Simulation summary

Compound, Space group, Functional, Remark, Mixing energy relative to Cs5AuO2Se and Cs5AuS2Se in the P4/mmm structure [meV/atom]
Cs5AuSOSe, #99, DFT-PBEsol, doubtful: the cell and its end members may not have kept one structure, -7.435